Relaxed structures from a DFT study of SiH2I2 adsorbed on Si-terminated MnP-type RhSi(011) (axes b < a < c) precovered with 8.2 I per nm²

They can include metastable forms and reference structures, such as a clean host or a free molecule. Learned potentials proposed many of the starting structures, and made any amorphous part.

A slab (H2I15Rh48Si49), relaxed in rev-vdW-DF2 with the first 48 atoms held:
114
Lattice="13.2151 0 0 -5.5688 11.9845 0 0 0 27.5" pbc="T T F"
Si 12.645 1.027 6
Si 5.431 1.414 6
Si 7.949 4.023 6
Si 0.735 4.41 6
Si 3.253 7.019 6
Si 9.255 7.406 6
Si -1.443 10.016 6
Si 4.559 10.403 6
Rh 10.353 0.718 6.726
Rh 1.421 2.201 6.726
Rh 5.657 3.714 6.726
Rh 9.94 5.197 6.726
Rh 0.961 6.71 6.726
Rh 5.244 8.194 6.726
Rh -3.735 9.707 6.726
Rh 0.548 11.19 6.726
Rh 3.475 0.243 6.992
Rh 7.711 1.756 6.992
Rh -1.221 3.239 6.992
Rh 3.015 4.752 6.992
Rh 7.298 6.235 6.992
Rh -1.681 7.748 6.992
Rh 2.602 9.231 6.992
Rh 6.838 10.744 6.992
Si 3.701 2.543 7.718
Si 9.702 2.93 7.718
Si -0.995 5.539 7.718
Si 5.006 5.926 7.718
Si 7.524 8.535 7.718
Si 0.31 8.922 7.718
Si 2.828 11.531 7.718
Si -4.386 11.918 7.718
Si 0.161 2.173 8.795
Si 6.162 2.559 8.795
Si 8.68 5.169 8.795
Si 1.466 5.556 8.795
Si 3.984 8.165 8.795
Si -3.23 8.552 8.795
Si -0.712 11.161 8.795
Si 5.289 11.548 8.795
Rh 6.848 0.35 9.521
Rh 11.084 1.863 9.521
Rh 2.152 3.346 9.521
Rh 6.388 4.859 9.521
Rh -2.544 6.343 9.521
Rh 1.692 7.856 9.521
Rh 5.975 9.339 9.521
Rh -3.004 10.852 9.521
Rh 4.231 1.392 9.755
Rh 8.457 2.956 9.762
Rh -0.473 4.406 9.794
Rh 3.759 5.922 9.768
Rh 8.039 7.385 9.764
Rh -0.958 8.917 9.761
Rh 3.364 10.405 9.803
Rh 7.572 11.919 9.823
Si 9.091 0.751 10.48
Si 1.969 1.053 10.486
Si 4.445 3.704 10.48
Si 10.462 4.086 10.503
Si -0.315 6.726 10.511
Si 5.764 7.062 10.529
Si 8.22 9.693 10.539
Si 1.053 10.081 10.503
Si 0.883 3.401 11.541
Si 2.302 6.792 11.544
Si 5.62 0.371 11.641
Si 11.594 0.787 11.615
Si 9.488 6.435 11.62
Si 4.787 9.403 11.618
Si 6.917 3.75 11.653
Si -2.458 9.779 11.653
Rh 7.634 1.527 12.202
Rh 2.961 4.577 12.235
Rh 3.316 0.105 12.32
Rh -1.383 3.093 12.333
Rh 7.159 6.104 12.325
Rh 2.473 9.122 12.283
Rh -1.735 7.549 12.368
Rh 6.747 10.559 12.4
Rh 0.672 1.118 12.488
Rh 4.967 2.605 12.466
Rh 9.182 4.114 12.471
Rh 0.335 5.604 12.498
Rh 8.799 8.613 12.507
Rh -0.183 10.087 12.484
Rh 4.085 11.618 12.507
Rh 4.523 7.128 12.567
Si 2.637 2.342 13.103
Si 0.598 7.88 13.154
Si 5.182 4.889 13.319
Si -1.93 5.293 13.348
Si -4.186 10.906 13.329
Si 1.773 11.337 13.322
Si 9.657 1.951 13.409
Si 6.534 8.252 13.36
I 8.41 5.524 14.632
I -0.582 1.957 14.676
I 1.745 4.591 14.668
I 2.974 7.99 14.727
I 5.313 10.9 14.73
I 4.191 1.165 14.821
I -1.167 8.812 14.865
I 9.295 2.146 15.944
I 5.209 4.522 15.868
I -4.071 10.885 15.886
I 1.48 11.231 15.882
I -1.577 5.301 15.952
I 6.559 8.034 15.988
H -3.524 7.734 16.7
Si 9.568 7.775 18.174
H 8.687 8.865 18.667
I 8.616 5.633 18.92
I -1.387 8.17 19.072

A slab (H2I15Rh48Si49), relaxed in rev-vdW-DF2 with the first 48 atoms held:
114
Lattice="13.2151 0 0 -5.5688 11.9845 0 0 0 27.5" pbc="T T F"
Si 12.645 1.027 6
Si 5.431 1.414 6
Si 7.949 4.023 6
Si 0.735 4.41 6
Si 3.253 7.019 6
Si 9.255 7.406 6
Si -1.443 10.016 6
Si 4.559 10.403 6
Rh 10.353 0.718 6.726
Rh 1.421 2.201 6.726
Rh 5.657 3.714 6.726
Rh 9.94 5.197 6.726
Rh 0.961 6.71 6.726
Rh 5.244 8.194 6.726
Rh -3.735 9.707 6.726
Rh 0.548 11.19 6.726
Rh 3.475 0.243 6.992
Rh 7.711 1.756 6.992
Rh -1.221 3.239 6.992
Rh 3.015 4.752 6.992
Rh 7.298 6.235 6.992
Rh -1.681 7.748 6.992
Rh 2.602 9.231 6.992
Rh 6.838 10.744 6.992
Si 3.701 2.543 7.718
Si 9.702 2.93 7.718
Si -0.995 5.539 7.718
Si 5.006 5.926 7.718
Si 7.524 8.535 7.718
Si 0.31 8.922 7.718
Si 2.828 11.531 7.718
Si -4.386 11.918 7.718
Si 0.161 2.173 8.795
Si 6.162 2.559 8.795
Si 8.68 5.169 8.795
Si 1.466 5.556 8.795
Si 3.984 8.165 8.795
Si -3.23 8.552 8.795
Si -0.712 11.161 8.795
Si 5.289 11.548 8.795
Rh 6.848 0.35 9.521
Rh 11.084 1.863 9.521
Rh 2.152 3.346 9.521
Rh 6.388 4.859 9.521
Rh -2.544 6.343 9.521
Rh 1.692 7.856 9.521
Rh 5.975 9.339 9.521
Rh -3.004 10.852 9.521
Rh 4.232 1.404 9.823
Rh 8.455 2.925 9.796
Rh -0.466 4.386 9.762
Rh 3.739 5.922 9.755
Rh 8.047 7.403 9.768
Rh -0.937 8.934 9.803
Rh 3.376 10.414 9.763
Rh 7.569 11.9 9.761
Si 9.125 0.724 10.505
Si 1.94 1.053 10.538
Si 4.386 3.728 10.486
Si 10.492 4.045 10.515
Si -0.258 6.701 10.504
Si 5.746 7.09 10.479
Si 8.235 9.702 10.528
Si 1.109 10.059 10.48
Si 6.974 3.732 11.543
Si 9.451 6.446 11.545
Si 5.659 0.362 11.616
Si 11.667 0.832 11.618
Si 2.229 6.753 11.641
Si -2.445 9.803 11.618
Si 0.95 3.39 11.654
Si 4.746 9.353 11.654
Rh 7.163 6.112 12.234
Rh 2.428 9.067 12.202
Rh 7.65 1.548 12.341
Rh 2.958 4.552 12.318
Rh -1.725 7.586 12.284
Rh 6.779 10.565 12.323
Rh 3.347 0.083 12.398
Rh -1.378 3.108 12.371
Rh 0.716 1.122 12.504
Rh 4.99 2.579 12.487
Rh 9.203 4.164 12.504
Rh 0.271 5.585 12.485
Rh 4.529 7.101 12.466
Rh -0.142 10.1 12.508
Rh 4.122 11.559 12.473
Rh 8.818 8.604 12.565
Si 5.272 4.877 13.101
Si -2.059 5.362 13.16
Si 9.879 1.978 13.35
Si 2.699 2.299 13.33
Si 0.579 7.886 13.321
Si 6.51 8.26 13.315
Si -4.226 10.902 13.36
Si 1.959 11.081 13.407
I 5.736 11.464 14.63
I 6.275 1.801 14.681
I 7.69 5.018 14.669
I -2.964 7.571 14.727
I -1.314 10.915 14.73
I 3.552 5.786 14.823
I -0.471 4.158 14.877
I 2.597 2.384 15.874
I 0.611 7.587 15.88
I 6.17 8.133 15.861
I 2.293 10.838 15.939
I 9.73 2.3 15.974
I -4.44 10.858 15.978
H -0.403 1.583 17.031
Si 12.502 1.417 18.472
I 5.644 11.332 18.78
H 11.714 2.55 19.025
I 1.428 1.306 19.678

A slab (H2I15Rh48Si49), relaxed in rev-vdW-DF2 with the first 48 atoms held:
114
Lattice="13.2151 0 0 -5.5688 11.9845 0 0 0 27.5" pbc="T T F"
Si 12.645 1.027 6
Si 5.431 1.414 6
Si 7.949 4.023 6
Si 0.735 4.41 6
Si 3.253 7.019 6
Si 9.255 7.406 6
Si -1.443 10.016 6
Si 4.559 10.403 6
Rh 10.353 0.718 6.726
Rh 1.421 2.201 6.726
Rh 5.657 3.714 6.726
Rh 9.94 5.197 6.726
Rh 0.961 6.71 6.726
Rh 5.244 8.194 6.726
Rh -3.735 9.707 6.726
Rh 0.548 11.19 6.726
Rh 3.475 0.243 6.992
Rh 7.711 1.756 6.992
Rh -1.221 3.239 6.992
Rh 3.015 4.752 6.992
Rh 7.298 6.235 6.992
Rh -1.681 7.748 6.992
Rh 2.602 9.231 6.992
Rh 6.838 10.744 6.992
Si 3.701 2.543 7.718
Si 9.702 2.93 7.718
Si -0.995 5.539 7.718
Si 5.006 5.926 7.718
Si 7.524 8.535 7.718
Si 0.31 8.922 7.718
Si 2.828 11.531 7.718
Si -4.386 11.918 7.718
Si 0.161 2.173 8.795
Si 6.162 2.559 8.795
Si 8.68 5.169 8.795
Si 1.466 5.556 8.795
Si 3.984 8.165 8.795
Si -3.23 8.552 8.795
Si -0.712 11.161 8.795
Si 5.289 11.548 8.795
Rh 6.848 0.35 9.521
Rh 11.084 1.863 9.521
Rh 2.152 3.346 9.521
Rh 6.388 4.859 9.521
Rh -2.544 6.343 9.521
Rh 1.692 7.856 9.521
Rh 5.975 9.339 9.521
Rh -3.004 10.852 9.521
Rh 4.231 1.392 9.756
Rh 8.457 2.954 9.762
Rh -0.473 4.406 9.793
Rh 3.759 5.922 9.765
Rh 8.039 7.385 9.762
Rh -0.958 8.917 9.761
Rh 3.364 10.405 9.803
Rh 7.572 11.92 9.823
Si 9.091 0.749 10.482
Si 1.969 1.053 10.489
Si 4.444 3.704 10.478
Si 10.464 4.086 10.501
Si -0.316 6.726 10.511
Si 5.763 7.063 10.526
Si 8.221 9.693 10.538
Si 1.054 10.081 10.503
Si 0.88 3.4 11.542
Si 2.302 6.793 11.543
Si 5.619 0.372 11.641
Si 11.595 0.787 11.617
Si 9.487 6.432 11.621
Si 4.789 9.403 11.618
Si 6.915 3.744 11.65
Si -2.457 9.782 11.654
Rh 7.634 1.522 12.205
Rh 2.958 4.579 12.226
Rh 3.317 0.108 12.324
Rh -1.386 3.092 12.336
Rh 7.156 6.099 12.315
Rh 2.475 9.119 12.284
Rh -1.737 7.548 12.366
Rh 6.751 10.559 12.4
Rh 0.673 1.119 12.492
Rh 4.964 2.607 12.469
Rh 9.178 4.106 12.464
Rh 0.331 5.603 12.5
Rh 8.8 8.612 12.503
Rh -0.182 10.087 12.485
Rh 4.087 11.615 12.511
Rh 4.527 7.129 12.568
Si 2.632 2.348 13.11
Si 0.595 7.879 13.154
Si 5.175 4.891 13.314
Si -4.184 10.907 13.333
Si 1.774 11.333 13.322
Si 9.66 1.948 13.408
Si -1.934 5.293 13.351
Si 6.54 8.248 13.366
I 8.389 5.489 14.62
I -0.583 1.961 14.681
I 1.736 4.597 14.655
I 2.988 7.987 14.721
I 5.321 10.883 14.731
I 4.192 1.175 14.824
I -1.165 8.809 14.869
I 9.301 2.123 15.948
I 5.169 4.542 15.876
I -4.048 10.861 15.89
I 1.483 11.222 15.887
I -1.619 5.32 15.966
I 6.637 8.031 15.988
I 1.749 2.564 18.104
I 1.752 6.65 18.33
H 4.111 4.559 19.095
Si 2.634 4.55 19.253
H 2.226 4.476 20.679

A slab (H2I15Rh48Si49), relaxed in rev-vdW-DF2 with the first 48 atoms held:
114
Lattice="13.2151 0 0 -5.5688 11.9845 0 0 0 27.5" pbc="T T F"
Si 12.645 1.027 6
Si 5.431 1.414 6
Si 7.949 4.023 6
Si 0.735 4.41 6
Si 3.253 7.019 6
Si 9.255 7.406 6
Si -1.443 10.016 6
Si 4.559 10.403 6
Rh 10.353 0.718 6.726
Rh 1.421 2.201 6.726
Rh 5.657 3.714 6.726
Rh 9.94 5.197 6.726
Rh 0.961 6.71 6.726
Rh 5.244 8.194 6.726
Rh -3.735 9.707 6.726
Rh 0.548 11.19 6.726
Rh 3.475 0.243 6.992
Rh 7.711 1.756 6.992
Rh -1.221 3.239 6.992
Rh 3.015 4.752 6.992
Rh 7.298 6.235 6.992
Rh -1.681 7.748 6.992
Rh 2.602 9.231 6.992
Rh 6.838 10.744 6.992
Si 3.701 2.543 7.718
Si 9.702 2.93 7.718
Si -0.995 5.539 7.718
Si 5.006 5.926 7.718
Si 7.524 8.535 7.718
Si 0.31 8.922 7.718
Si 2.828 11.531 7.718
Si -4.386 11.918 7.718
Si 0.161 2.173 8.795
Si 6.162 2.559 8.795
Si 8.68 5.169 8.795
Si 1.466 5.556 8.795
Si 3.984 8.165 8.795
Si -3.23 8.552 8.795
Si -0.712 11.161 8.795
Si 5.289 11.548 8.795
Rh 6.848 0.35 9.521
Rh 11.084 1.863 9.521
Rh 2.152 3.346 9.521
Rh 6.388 4.859 9.521
Rh -2.544 6.343 9.521
Rh 1.692 7.856 9.521
Rh 5.975 9.339 9.521
Rh -3.004 10.852 9.521
Rh 4.216 1.392 9.762
Rh 8.433 2.925 9.76
Rh -0.459 4.413 9.802
Rh 3.75 5.929 9.823
Rh 8.055 7.385 9.757
Rh -0.935 8.945 9.76
Rh 3.351 10.398 9.795
Rh 7.582 11.914 9.768
Si 9.076 0.734 10.51
Si 1.94 1.072 10.523
Si 4.399 3.702 10.535
Si 10.445 4.09 10.501
Si -0.3 6.74 10.483
Si 5.793 7.045 10.49
Si 8.266 9.696 10.484
Si 1.073 10.076 10.499
Si 11.692 0.799 11.544
Si 4.704 9.393 11.544
Si 5.663 0.437 11.623
Si 0.967 3.411 11.617
Si 9.444 6.367 11.643
Si 2.204 6.78 11.618
Si -2.477 9.733 11.648
Si 6.936 3.794 11.654
Rh -1.756 7.514 12.206
Rh 6.777 10.571 12.238
Rh 3.332 0.104 12.307
Rh -1.349 3.127 12.279
Rh 7.144 6.104 12.325
Rh 2.439 9.082 12.342
Rh 7.653 1.558 12.363
Rh 2.929 4.566 12.396
Rh 4.979 2.62 12.498
Rh 9.211 4.095 12.482
Rh 0.266 5.621 12.511
Rh 4.497 7.112 12.493
Rh 8.791 8.605 12.477
Rh -0.213 10.092 12.461
Rh 4.15 11.596 12.502
Rh 0.704 1.136 12.564
Si 9.986 1.889 13.149
Si 6.46 8.335 13.103
Si 5.21 4.915 13.332
Si -2.048 5.341 13.321
Si -4.223 10.886 13.326
Si 1.883 11.286 13.34
Si 2.725 2.253 13.358
Si 0.271 7.936 13.41
I -1.05 11.418 14.618
I -0.816 2.01 14.713
I 1.506 4.892 14.73
I 3.249 7.953 14.689
I 5.542 10.61 14.664
I 8.017 7.187 14.838
I 8.225 2.816 14.867
I 5.354 4.875 15.884
I -2.34 5.218 15.884
I -4.278 10.584 15.893
I 2.852 2.042 15.968
I -0.084 8.09 15.953
I 2.153 11.31 15.963
H 10.338 1.071 16.967
Si 10.741 0.818 18.375
I 5.486 10.381 18.665
I -0.403 2.063 18.797
H 9.706 1.267 19.341

A slab (I13Rh48Si48), relaxed in rev-vdW-DF2 with the first 48 atoms held:
109
Lattice="13.2151 0 0 -5.5688 11.9845 0 0 0 27.5" pbc="T T F"
Si 12.645 1.027 6
Si 5.431 1.414 6
Si 7.949 4.023 6
Si 0.735 4.41 6
Si 3.253 7.019 6
Si 9.255 7.406 6
Si -1.443 10.016 6
Si 4.559 10.403 6
Rh 10.353 0.718 6.726
Rh 1.421 2.201 6.726
Rh 5.657 3.714 6.726
Rh 9.94 5.197 6.726
Rh 0.961 6.71 6.726
Rh 5.244 8.194 6.726
Rh -3.735 9.707 6.726
Rh 0.548 11.19 6.726
Rh 3.475 0.243 6.992
Rh 7.711 1.756 6.992
Rh -1.221 3.239 6.992
Rh 3.015 4.752 6.992
Rh 7.298 6.235 6.992
Rh -1.681 7.748 6.992
Rh 2.602 9.231 6.992
Rh 6.838 10.744 6.992
Si 3.701 2.543 7.718
Si 9.702 2.93 7.718
Si -0.995 5.539 7.718
Si 5.006 5.926 7.718
Si 7.524 8.535 7.718
Si 0.31 8.922 7.718
Si 2.828 11.531 7.718
Si -4.386 11.918 7.718
Si 0.161 2.173 8.795
Si 6.162 2.559 8.795
Si 8.68 5.169 8.795
Si 1.466 5.556 8.795
Si 3.984 8.165 8.795
Si -3.23 8.552 8.795
Si -0.712 11.161 8.795
Si 5.289 11.548 8.795
Rh 6.848 0.35 9.521
Rh 11.084 1.863 9.521
Rh 2.152 3.346 9.521
Rh 6.388 4.859 9.521
Rh -2.544 6.343 9.521
Rh 1.692 7.856 9.521
Rh 5.975 9.339 9.521
Rh -3.004 10.852 9.521
Rh 4.231 1.393 9.755
Rh 8.458 2.955 9.761
Rh -0.472 4.407 9.797
Rh 3.758 5.922 9.77
Rh 8.039 7.384 9.762
Rh -0.958 8.917 9.761
Rh 3.364 10.405 9.803
Rh 7.573 11.921 9.822
Si 9.092 0.749 10.48
Si 1.968 1.056 10.488
Si 4.442 3.704 10.483
Si 10.465 4.084 10.502
Si -0.314 6.725 10.514
Si 5.761 7.063 10.527
Si 8.22 9.694 10.535
Si 1.054 10.08 10.502
Si 0.881 3.404 11.545
Si 2.302 6.793 11.547
Si 5.62 0.372 11.64
Si 11.595 0.79 11.616
Si 9.486 6.432 11.618
Si 4.788 9.402 11.618
Si 6.915 3.745 11.65
Si -2.459 9.781 11.652
Rh 7.636 1.525 12.201
Rh 2.958 4.578 12.242
Rh 3.316 0.108 12.318
Rh -1.386 3.094 12.345
Rh 7.155 6.099 12.313
Rh 2.474 9.123 12.286
Rh -1.738 7.549 12.363
Rh 6.75 10.559 12.395
Rh 0.671 1.119 12.491
Rh 4.967 2.606 12.47
Rh 9.178 4.108 12.463
Rh 0.332 5.607 12.507
Rh 8.798 8.61 12.499
Rh -0.183 10.088 12.481
Rh 4.087 11.616 12.51
Rh 4.526 7.13 12.57
Si 2.635 2.342 13.102
Si 0.597 7.882 13.154
Si 5.178 4.89 13.321
Si -4.186 10.905 13.33
Si 1.774 11.337 13.321
Si 9.664 1.948 13.404
Si -1.933 5.297 13.354
Si 6.539 8.25 13.364
I 8.403 5.51 14.613
I -0.575 1.96 14.686
I 1.736 4.608 14.675
I 2.988 7.997 14.729
I 5.325 10.887 14.728
I 4.186 1.169 14.823
I -1.167 8.815 14.861
I 9.302 2.132 15.94
I 5.194 4.532 15.872
I -4.049 10.849 15.877
I 1.482 11.236 15.879
I -1.624 5.331 15.977
I 6.634 8.03 15.982
